Simulation summary

formula; space group; method; ΔE_mix vs. C2 Be2Si2NAs3 and C2 Be2Si2SbAs3 [meV per atom]
Be4Si4SbNAs6; P1, triclinic; DFT-PBEsol; 70.47